Relaxed structures from a DFT study of Te on As's site next to a vacancy of Ga in InGaAs2 (P-4m2)

They can include metastable forms and reference structures, such as a clean host or a free molecule. Learned potentials proposed many of the starting structures, and made any amorphous part.

A periodic cell (As127Ga63In64Te, charge -1, net moment 1 μB), relaxed in HSE06:
255
Lattice="-16.6389 0 11.8529 16.6389 0 11.8529 0 16.6389 -11.8529" pbc="T T T"
As 0.019 14.54 -10.228
Ga -2.08 14.57 -8.896
Ga 2.092 14.599 -8.773
As -2.061 16.634 -7.505
In 4.051 16.619 -5.995
In 0.001 8.319 -5.923
In -4.155 12.481 -5.931
In 0.007 12.484 -5.92
In 4.153 12.482 -5.92
In -4.147 16.635 -5.927
In 8.313 16.635 -5.927
As 0.009 14.588 -4.363
As 0 6.24 -4.324
As -4.159 10.401 -4.333
As -0.001 10.399 -4.328
As 4.161 10.397 -4.327
As -8.323 14.562 -4.324
As -4.159 14.558 -4.331
As 4.161 14.57 -4.341
As 8.318 14.556 -4.331
Ga 2.083 6.242 -2.953
Ga -6.239 10.401 -2.965
Ga -2.078 10.4 -2.962
Ga 2.08 10.396 -2.958
Ga 6.239 10.397 -2.961
Ga -10.403 14.56 -2.951
Ga -6.237 14.559 -2.962
Ga -2.061 14.569 -2.984
Ga 2.079 14.556 -2.982
Ga 6.229 14.559 -2.972
Ga 10.392 14.554 -2.965
As -2.078 8.323 -1.59
As 2.079 8.32 -1.585
As -6.238 12.479 -1.593
As -2.075 12.488 -1.605
As 2.079 12.482 -1.599
As 6.239 12.481 -1.597
As 10.388 16.637 -1.599
In -0.031 4.244 -0.043
In -4.161 8.322 0
In -0.001 8.319 0.016
In 4.161 8.318 0.013
In 8.321 8.318 0.003
In -12.478 12.48 0.012
In -8.318 12.481 0.003
In -4.152 12.482 -0.005
In 0.001 12.484 -0.004
In 4.158 12.483 -0.003
In 8.315 12.479 0
In 12.478 12.477 0
In 12.461 16.628 0.002
In 4.149 4.177 0.058
In -12.489 16.622 0.057
As -4.22 2.08 1.583
As 4.244 2.08 1.617
As -8.326 6.236 1.593
As -4.168 6.245 1.599
As 8.324 6.241 1.598
As 0.019 6.259 1.625
As 4.147 6.266 1.626
As -12.48 10.39 1.596
As -8.322 10.398 1.596
As -4.158 10.403 1.595
As 0 10.411 1.597
As 4.159 10.409 1.596
As 8.317 10.4 1.596
As 12.481 10.396 1.595
As -12.492 14.533 1.626
As -8.315 14.558 1.598
As -4.152 14.563 1.59
As 0.003 14.567 1.59
As 4.157 14.566 1.591
As 8.312 14.562 1.593
As 12.471 14.554 1.599
Te 0.131 2.08 1.715
Ga -2.202 2.08 3.003
Ga 6.282 2.08 2.999
Ga -6.249 6.237 2.964
Ga -2.079 6.229 2.957
Ga 6.24 6.226 2.966
Ga -10.403 10.403 2.968
Ga -6.241 10.399 2.961
Ga -2.077 10.396 2.967
Ga 2.08 10.415 2.969
Ga 6.236 10.396 2.968
Ga 10.398 10.399 2.961
Ga 14.562 10.402 2.967
Ga -10.399 14.573 2.966
Ga -6.233 14.563 2.959
Ga -2.074 14.561 2.961
Ga 2.08 14.569 2.962
Ga 6.233 14.561 2.963
Ga 10.39 14.562 2.964
Ga 2.092 6.2 3.08
As 2.125 0.156 4.129
As 2.125 4.004 4.13
As -6.241 4.159 4.338
As -2.061 4.165 4.348
As -10.4 8.317 4.332
As -6.241 8.318 4.332
As -2.075 8.315 4.331
As 6.235 8.317 4.333
As 10.398 8.319 4.327
As 2.079 8.352 4.336
As -14.56 12.447 4.336
As -10.404 12.482 4.332
As -6.241 12.48 4.327
As -2.078 12.481 4.331
As 2.08 12.496 4.334
As 6.239 12.482 4.332
As 10.398 12.481 4.332
As 14.564 12.484 4.331
As 6.231 4.165 4.355
As -10.408 16.634 4.355
In 0.147 0.005 5.824
In 0.147 4.156 5.824
In -8.321 0.001 5.933
In -12.48 4.158 5.934
In -8.322 4.158 5.933
In -4.147 4.164 5.926
In 4.051 4.18 5.857
In 8.313 4.163 5.926
In 12.48 4.161 5.925
In -12.479 8.319 5.93
In -8.322 8.317 5.929
In -4.155 8.317 5.922
In 0.007 8.315 5.933
In 4.153 8.317 5.933
In 8.314 8.32 5.923
In 12.476 8.325 5.921
In -8.324 12.479 5.923
In -4.162 12.474 5.921
In 0.001 12.48 5.93
In 4.16 12.479 5.93
In 8.317 12.481 5.929
As -12.482 2.08 7.533
As -8.325 2.08 7.533
As -4.155 2.08 7.516
As 0.022 2.08 7.458
As 4.152 2.08 7.465
As 8.315 2.08 7.517
As 12.474 2.08 7.519
As -12.479 6.24 7.526
As -8.323 6.237 7.529
As -4.159 6.241 7.522
As 0.009 6.211 7.49
As 4.161 6.229 7.512
As 8.318 6.243 7.522
As 12.471 6.246 7.515
As -8.32 10.399 7.521
As -4.159 10.397 7.52
As -0.001 10.4 7.525
As 4.161 10.402 7.526
As 8.319 10.4 7.521
As -4.168 14.553 7.515
As 0 14.559 7.529
As 4.16 14.559 7.526
Ga -2.044 2.08 8.846
Ga 2.087 2.08 8.843
Ga -14.561 2.08 8.909
Ga -10.406 2.08 8.909
Ga -6.233 2.08 8.888
Ga 6.207 2.08 8.853
Ga 10.388 2.08 8.885
Ga -10.404 6.239 8.902
Ga -6.237 6.24 8.891
Ga -2.061 6.23 8.869
Ga 2.08 6.243 8.872
Ga 6.229 6.239 8.882
Ga 10.392 6.244 8.888
Ga 14.547 6.252 8.881
Ga -6.239 10.398 8.888
Ga -2.078 10.399 8.891
Ga 2.08 10.403 8.895
Ga 6.239 10.401 8.892
Ga -2.092 14.547 8.881
Ga 2.083 14.557 8.899
As -2.07 0.009 10.238
As 2.08 0.004 10.237
As 6.231 0.006 10.243
As -2.07 4.151 10.238
As 2.08 4.156 10.237
As 6.231 4.154 10.243
As 14.528 4.169 10.24
As -2.075 8.311 10.248
As -2.111 16.63 10.24
As -10.41 0.001 10.279
As -6.238 0.001 10.258
As -14.55 4.165 10.273
As -10.41 4.159 10.279
As -6.238 4.159 10.258
As 10.389 4.162 10.254
As -10.4 8.322 10.264
As -6.238 8.32 10.259
As 2.079 8.317 10.254
As 6.239 8.318 10.256
As 10.398 8.322 10.259
As -6.241 12.476 10.259
As -2.079 12.476 10.263
As 2.079 12.478 10.268
As 6.239 12.477 10.264
As 2.089 16.634 10.273
In -4.146 0.003 11.841
In 0.008 0.002 11.837
In 4.151 0.002 11.838
In 8.303 0.001 11.844
In -4.146 4.157 11.841
In 0.008 4.157 11.837
In 4.151 4.158 11.838
In 8.303 4.159 11.844
In -4.152 8.317 11.848
In 0.001 8.315 11.849
In 4.158 8.316 11.85
In -0.031 16.555 11.81
In -8.317 0 11.859
In -8.317 4.16 11.859
In 12.461 4.171 11.855
In 8.315 8.32 11.853
In -0.001 12.48 11.869
As -4.145 2.08 13.442
As 0.004 2.08 13.439
As 4.151 2.08 13.44
As 8.294 2.08 13.443
As -4.152 6.236 13.443
As 0.003 6.232 13.443
As 4.157 6.233 13.444
As 0.001 10.388 13.45
As -8.293 2.08 13.451
Ga -6.218 2.08 14.818
Ga -2.069 2.08 14.813
Ga 2.078 2.08 14.814
Ga 6.222 2.08 14.815
Ga 10.36 2.08 14.82
Ga -6.233 6.236 14.812
Ga -2.074 6.238 14.814
Ga 2.08 6.23 14.815
Ga 6.233 6.237 14.816
Ga 2.08 10.384 14.822
As -6.237 0 16.186
As -2.075 0.001 16.185
As 2.081 0.006 16.188
As 6.237 0.002 16.188
As 10.398 0.001 16.191
As -6.237 4.16 16.186
As -2.075 4.159 16.185
As 2.081 4.154 16.188
As 6.237 4.158 16.188
As -2.078 8.318 16.184
As 2.08 8.303 16.187
In -4.159 -0.002 17.778
In 0.002 -0.001 17.785
In 4.159 0.002 17.787
In 0.002 4.161 17.785
As 0.003 2.08 19.382
Ga -2.084 2.08 20.736

A periodic cell (As127Ga63In64Te, charge -2), relaxed in HSE06:
255
Lattice="-16.6389 0 11.8529 16.6389 0 11.8529 0 16.6389 -11.8529" pbc="T T T"
As -0.006 14.576 -10.283
Ga -2.063 14.566 -8.884
In 0 8.305 -5.915
In -4.161 12.479 -5.926
In -0.009 12.469 -5.927
As 0.004 6.233 -4.314
As -4.161 10.398 -4.331
As -0.001 10.393 -4.326
As 4.159 10.393 -4.326
As -0.007 14.542 -4.319
As 4.165 14.542 -4.319
As -8.32 14.56 -4.331
As -4.16 14.563 -4.337
As 8.318 14.564 -4.337
Ga -2.082 6.227 -2.952
Ga -6.243 10.399 -2.962
Ga -2.082 10.389 -2.957
Ga 2.079 10.384 -2.952
Ga 6.24 10.389 -2.957
Ga -10.4 14.573 -2.956
Ga -6.237 14.562 -2.966
Ga -2.087 14.552 -2.956
Ga 2.079 14.558 -2.956
Ga 6.245 14.552 -2.956
Ga 10.395 14.562 -2.966
Ga 2.079 6.204 -2.92
As -2.076 8.315 -1.589
As 2.079 8.311 -1.583
As -6.241 12.481 -1.594
As -2.084 12.473 -1.589
As 2.079 12.474 -1.592
As 6.242 12.473 -1.589
In -4.158 8.311 0.003
In 0.001 8.288 0.022
In 4.157 8.288 0.022
In 8.316 8.312 0.003
In -12.475 12.492 0
In -8.322 12.488 0.004
In -4.163 12.476 0.006
In -0.001 12.474 0.006
In 4.159 12.474 0.006
In 8.322 12.476 0.006
In 12.48 12.488 0.004
In -0.02 0.14 0.074
In -0.018 4.053 0.088
In 4.176 4.053 0.088
As -4.189 2.083 1.593
As -8.322 6.24 1.595
As -4.156 6.235 1.595
As 0.018 6.221 1.605
As 4.14 6.221 1.605
As 8.314 6.235 1.595
As -12.48 10.398 1.591
As -8.322 10.4 1.595
As -4.159 10.396 1.599
As 0.001 10.396 1.595
As 4.157 10.396 1.595
As 8.317 10.396 1.599
As 12.48 10.4 1.595
As -12.474 14.576 1.57
As -8.328 14.568 1.596
As -4.159 14.563 1.593
As 0 14.563 1.593
As 4.158 14.563 1.593
As 8.317 14.563 1.593
As 12.486 14.568 1.596
As 0.152 2.088 1.768
As 4.006 2.088 1.768
Ga -2.028 2.104 2.847
Ga -14.56 14.444 2.919
Ga -6.234 6.235 2.957
Ga -2.058 6.222 2.959
Ga 6.216 6.222 2.959
Ga -10.404 10.393 2.964
Ga -6.24 10.398 2.964
Ga -2.074 10.396 2.97
Ga 2.079 10.409 2.974
Ga 6.232 10.396 2.97
Ga 10.398 10.398 2.964
Ga -10.418 14.566 2.969
Ga -6.246 14.566 2.958
Ga -2.079 14.563 2.965
Ga 2.079 14.57 2.968
Ga 6.237 14.563 2.965
Ga 10.404 14.566 2.958
Ga 2.079 6.186 3.059
As 2.079 4 4.139
Te 2.079 0.133 4.199
As -2.093 0.024 4.301
As -2.064 4.147 4.319
As 6.222 4.148 4.319
As -6.239 4.16 4.332
As -10.403 8.314 4.335
As -6.238 8.317 4.33
As -2.074 8.316 4.329
As 2.079 8.341 4.329
As 6.232 8.316 4.329
As 10.397 8.317 4.33
As -14.56 12.423 4.341
As -10.397 12.475 4.329
As -6.24 12.482 4.328
As -2.077 12.483 4.334
As 2.079 12.495 4.335
As 6.235 12.483 4.334
As 10.398 12.482 4.328
As 14.555 12.475 4.329
In 0.118 4.205 5.814
In 4.041 4.205 5.814
In -8.321 0.003 5.928
In -4.152 0.004 5.908
In -12.48 4.154 5.943
In -8.315 4.16 5.926
In -4.131 4.162 5.903
In 8.289 4.162 5.903
In 12.473 4.16 5.926
In -12.48 8.305 5.938
In -8.317 8.316 5.926
In -4.151 8.318 5.92
In 0.009 8.32 5.929
In 4.149 8.32 5.929
In 8.309 8.318 5.92
In 12.475 8.316 5.926
In -12.472 12.469 5.926
In -8.32 12.479 5.927
In -4.16 12.482 5.925
In 0.002 12.491 5.937
In 4.156 12.491 5.937
In 8.319 12.482 5.925
In -0.076 -0.001 5.973
In 4.234 -0.001 5.973
As -12.484 2.082 7.542
As -8.317 2.082 7.522
As -4.154 2.084 7.509
As 0.002 2.133 7.487
As 4.156 2.133 7.487
As 8.312 2.084 7.509
As 12.476 2.082 7.522
As -12.485 6.233 7.539
As -8.32 6.24 7.524
As -4.157 6.237 7.514
As -0.002 6.228 7.508
As 4.161 6.228 7.508
As 8.315 6.237 7.514
As 12.478 6.24 7.524
As -8.319 10.398 7.522
As -4.161 10.399 7.518
As -0.002 10.405 7.523
As 4.16 10.405 7.523
As 8.319 10.399 7.518
As -4.161 14.56 7.522
As 0.005 14.567 7.536
As 4.153 14.567 7.536
Ga -14.56 2.086 8.942
Ga -10.394 2.084 8.905
Ga -6.229 2.082 8.88
Ga -2.063 2.093 8.866
Ga 2.079 2.079 8.856
Ga 6.221 2.093 8.866
Ga 10.387 2.082 8.88
Ga 14.552 2.084 8.905
Ga -10.399 6.227 8.901
Ga -6.232 6.239 8.883
Ga -2.07 6.243 8.876
Ga 2.079 6.249 8.868
Ga 6.229 6.243 8.876
Ga 10.39 6.239 8.883
Ga -6.238 10.399 8.891
Ga -2.081 10.405 8.889
Ga 2.079 10.412 8.894
Ga 6.239 10.405 8.89
Ga -2.081 14.573 8.897
Ga 2.079 14.598 8.928
As -2.076 0.007 10.245
As 2.079 0.007 10.249
As 6.235 0.007 10.245
As 2.079 4.161 10.24
As -10.413 0 10.266
As -6.238 0.001 10.254
As 10.396 0.001 10.254
As -14.56 4.151 10.321
As -10.417 4.162 10.271
As -6.237 4.162 10.253
As -2.08 4.165 10.252
As 6.238 4.165 10.252
As 10.395 4.162 10.253
As 14.575 4.162 10.271
As -10.405 8.315 10.264
As -6.241 8.319 10.258
As -2.082 8.321 10.254
As 2.079 8.323 10.254
As 6.24 8.321 10.254
As 10.399 8.319 10.258
As -6.24 12.481 10.259
As -2.084 12.482 10.255
As 2.079 12.488 10.262
As 6.242 12.482 10.255
In -8.325 0.013 11.846
In -4.155 0.004 11.844
In -0.001 0.001 11.845
In 4.159 0.001 11.845
In 8.313 0.004 11.845
In 12.483 0.013 11.846
In -8.324 4.154 11.845
In -4.157 4.162 11.847
In 0.005 4.16 11.84
In 4.153 4.16 11.84
In 8.315 4.162 11.847
In 12.482 4.154 11.845
In 0 8.32 11.848
In 4.158 8.32 11.848
In -12.461 0.14 11.927
In -4.159 8.32 11.851
In 8.317 8.32 11.851
In -0.005 12.492 11.853
As -8.292 2.083 13.446
As -4.144 2.082 13.445
As 0.005 2.082 13.443
As 4.153 2.082 13.443
As 8.302 2.082 13.445
As -4.159 6.24 13.447
As 0.001 6.236 13.444
As 4.157 6.236 13.444
As -0.001 10.398 13.444
Ga -10.453 2.105 14.7
Ga -6.227 2.084 14.806
Ga -2.071 2.082 14.815
Ga 2.079 2.08 14.818
Ga 6.229 2.082 14.815
Ga 10.385 2.084 14.806
Ga -6.246 6.235 14.81
Ga -2.078 6.235 14.816
Ga 2.079 6.224 14.817
Ga 6.236 6.235 14.816
Ga -2.077 10.393 14.817
Ga 2.079 10.363 14.814
As -10.388 0.024 16.154
As -6.233 0.004 16.182
As -2.074 0.003 16.189
As 2.079 0.007 16.193
As 6.232 0.003 16.189
As 10.391 0.004 16.182
As -6.242 4.16 16.184
As -2.077 4.159 16.19
As 2.079 4.153 16.193
As 6.235 4.159 16.19
As -2.078 8.314 16.188
As 2.079 8.296 16.191
In -8.329 0.004 17.761
In -4.16 0.003 17.781
In 0 0.01 17.796
In 4.158 0.01 17.796
In -0.001 4.154 17.795
As 0.003 2.082 19.395
As -2.068 0 22.119
As 2.079 0.015 22.168

A periodic cell (As127Ga63In64Te, charge -1, net moment 1 μB), relaxed in DD-r2SCAN (8% exact exchange):
255
Lattice="-16.578 0 11.8196 16.578 0 11.8196 0 16.578 -11.8196" pbc="T T T"
As 0.019 14.485 -10.196
Ga -2.072 14.516 -8.871
Ga 2.087 14.54 -8.752
As -2.056 16.573 -7.487
In 4.041 16.557 -5.977
In 0.001 8.288 -5.905
In -4.14 12.435 -5.913
In 0.007 12.438 -5.903
In 4.138 12.436 -5.902
In -4.133 16.573 -5.909
In 8.282 16.574 -5.91
As 0 6.217 -4.307
As -4.144 10.363 -4.316
As -0.001 10.361 -4.312
As 4.145 10.359 -4.311
As -8.294 14.509 -4.306
As -4.145 14.504 -4.314
As 0.008 14.534 -4.346
As 4.146 14.516 -4.323
As 8.287 14.502 -4.314
Ga -6.217 10.363 -2.955
Ga -2.071 10.362 -2.953
Ga 6.216 10.359 -2.952
Ga -6.215 14.505 -2.952
Ga -2.055 14.515 -2.974
Ga 2.072 14.503 -2.972
Ga 6.206 14.505 -2.961
Ga 10.353 14.501 -2.956
Ga 2.077 6.218 -2.944
Ga 2.072 10.358 -2.949
Ga -10.368 14.508 -2.939
As -2.071 8.293 -1.589
As 2.071 8.29 -1.584
As -6.216 12.433 -1.591
As -2.067 12.442 -1.603
As 2.071 12.436 -1.597
As 6.216 12.434 -1.595
As 10.35 16.576 -1.598
In -0.03 4.233 -0.048
In -8.294 8.29 0.001
In -4.146 8.292 0.001
In -0.001 8.29 0.017
In 4.146 8.287 0.013
In 8.29 8.287 0.004
In -12.432 12.435 0.013
In -8.288 12.435 0.004
In -4.137 12.436 -0.004
In 0.001 12.438 -0.003
In 4.143 12.437 -0.002
In 8.284 12.433 0.001
In 12.432 12.431 0.001
In 12.415 16.567 0.003
In 4.135 4.144 0.071
As -4.209 2.072 1.583
As 4.191 2.072 1.649
As -8.296 6.214 1.593
As -4.153 6.222 1.599
As 0.019 6.237 1.624
As 4.133 6.241 1.623
As 8.293 6.218 1.598
As -12.435 10.352 1.596
As -8.292 10.36 1.597
As -4.143 10.364 1.596
As 0 10.373 1.597
As 4.143 10.371 1.596
As 8.286 10.362 1.597
As 12.435 10.358 1.596
As -12.445 14.482 1.623
As -8.285 14.505 1.598
As -4.137 14.51 1.59
As 0.003 14.514 1.59
As 4.142 14.513 1.591
As 8.282 14.509 1.593
As 12.425 14.501 1.599
Te 0.124 2.072 1.707
Ga -2.072 6.207 2.949
Ga -2.199 2.072 2.995
Ga 6.245 2.072 2.981
Ga -6.226 6.214 2.957
Ga 6.216 6.203 2.96
Ga -10.365 10.364 2.96
Ga -6.219 10.361 2.954
Ga -2.069 10.359 2.959
Ga 2.073 10.379 2.962
Ga 6.213 10.358 2.96
Ga 10.359 10.361 2.954
Ga 14.509 10.364 2.959
Ga -10.362 14.52 2.96
Ga -6.211 14.509 2.951
Ga -2.066 14.508 2.953
Ga 2.072 14.516 2.955
Ga 6.21 14.508 2.955
Ga 10.352 14.509 2.957
Ga 2.087 6.183 3.068
As 2.119 0.144 4.122
As 2.119 4.001 4.122
As -6.219 4.144 4.323
As -2.056 4.15 4.332
As 6.211 4.148 4.338
As -10.362 8.286 4.317
As -6.219 8.287 4.318
As -2.068 8.284 4.316
As 2.071 8.324 4.321
As 6.212 8.287 4.317
As 10.359 8.289 4.312
As -14.507 12.399 4.321
As -10.366 12.436 4.317
As -6.219 12.434 4.312
As -2.071 12.435 4.317
As 6.216 12.436 4.317
As 10.359 12.435 4.318
As 14.51 12.438 4.316
As 2.072 12.452 4.319
As -10.367 16.574 4.338
In 0.143 0.004 5.81
In 0.143 4.14 5.81
In 4.041 4.166 5.843
In -8.292 0.001 5.918
In -12.434 4.142 5.919
In -8.292 4.143 5.918
In -4.133 4.149 5.911
In 8.282 4.148 5.909
In 12.434 4.146 5.909
In -12.433 8.289 5.914
In -8.292 8.286 5.914
In -4.14 8.287 5.907
In 0.007 8.285 5.916
In 4.138 8.286 5.917
In 8.284 8.289 5.907
In 12.43 8.295 5.904
In -8.294 12.433 5.907
In -4.148 12.428 5.904
In 0.001 12.434 5.915
In 4.145 12.433 5.914
In 8.286 12.436 5.914
In -4.144 16.576 5.909
As 0.022 2.072 7.441
As 4.138 2.072 7.448
As -12.437 2.072 7.518
As -8.295 2.072 7.517
As -4.141 2.072 7.5
As 8.285 2.072 7.5
As 12.428 2.072 7.503
As -12.433 6.217 7.509
As -8.294 6.214 7.514
As -4.145 6.218 7.506
As 0.008 6.189 7.474
As 4.146 6.207 7.497
As 8.287 6.22 7.505
As 12.424 6.224 7.498
As -8.289 10.361 7.505
As -4.144 10.359 7.504
As -0.001 10.362 7.508
As 4.145 10.364 7.509
As 8.289 10.362 7.505
As -4.154 14.499 7.498
As 0 14.506 7.513
As 4.145 14.505 7.509
Ga -2.038 2.072 8.822
Ga 2.08 2.072 8.819
Ga 6.185 2.072 8.829
Ga -2.055 6.207 8.845
Ga 2.072 6.219 8.847
Ga -14.508 2.072 8.887
Ga -10.369 2.072 8.887
Ga -6.211 2.072 8.864
Ga 10.35 2.072 8.861
Ga 14.501 2.072 8.859
Ga -10.368 6.215 8.88
Ga -6.215 6.217 8.868
Ga 6.206 6.217 8.858
Ga 10.353 6.222 8.864
Ga 14.493 6.23 8.856
Ga -6.217 10.36 8.864
Ga -2.071 10.36 8.867
Ga 2.072 10.364 8.871
Ga 6.216 10.363 8.868
Ga -2.085 14.492 8.856
Ga 2.077 14.505 8.876
As -6.215 0.001 10.227
As -2.063 0.009 10.207
As 2.072 0.004 10.205
As 6.208 0.005 10.211
As -14.49 4.15 10.242
As -6.215 4.144 10.227
As -2.063 4.136 10.207
As 2.072 4.14 10.205
As 6.208 4.139 10.211
As 10.35 4.146 10.222
As 14.473 4.155 10.207
As -10.362 8.291 10.232
As -6.216 8.29 10.228
As -2.067 8.28 10.216
As 2.071 8.287 10.222
As 6.216 8.288 10.225
As 10.359 8.292 10.228
As -6.219 12.43 10.228
As -2.071 12.43 10.231
As 2.071 12.432 10.236
As 6.216 12.431 10.232
As -2.105 16.568 10.207
As 2.087 16.573 10.242
As -10.375 0.002 10.25
As -10.375 4.143 10.25
In -8.288 0.001 11.827
In -4.131 0.003 11.809
In 0.008 0.003 11.804
In 4.136 0.002 11.805
In 8.272 0.001 11.811
In -8.288 4.144 11.827
In -4.131 4.142 11.809
In 0.008 4.142 11.804
In 4.136 4.143 11.805
In 8.272 4.144 11.811
In 12.415 4.155 11.822
In -4.137 8.286 11.816
In 0.001 8.284 11.817
In 4.143 8.286 11.818
In -0.001 12.432 11.836
In -0.03 16.489 11.772
In -12.443 0.001 11.89
As -8.266 2.072 13.418
As -4.132 2.072 13.409
As 0.003 2.072 13.406
As 4.134 2.072 13.407
As 8.261 2.072 13.41
As -4.137 6.213 13.41
As 0.003 6.209 13.409
As 4.142 6.209 13.41
As 0 10.349 13.416
Ga -6.199 2.072 14.778
Ga -2.063 2.072 14.773
Ga 2.069 2.072 14.773
Ga 6.197 2.072 14.775
Ga 10.319 2.072 14.78
Ga -6.211 6.213 14.771
Ga -2.067 6.215 14.773
Ga 2.072 6.206 14.775
Ga 6.21 6.214 14.775
Ga 2.073 10.343 14.782
As -6.214 -0.001 16.137
As -2.068 0.001 16.137
As 2.073 0.006 16.14
As 6.213 0.002 16.14
As 10.359 0.001 16.142
As -6.214 4.145 16.137
As -2.068 4.143 16.137
As 2.073 4.138 16.14
As 6.213 4.143 16.14
As -2.071 8.287 16.136
As 2.072 8.271 16.139
In 0.002 -0.001 17.737
In 4.144 0.002 17.739
In 0.002 4.146 17.737
As 0.003 2.072 19.333
